Calculated properties

Crystal; Symmetry; Case; Method; Density-of-states mass of the electrons in HSE06 without spin-orbit coupling [mₑ]
Cu₂₄SbP₇Se₁₆S₁₆; Cm; carriers: electrons; HSE06 without spin-orbit coupling, at 300 K; 1.00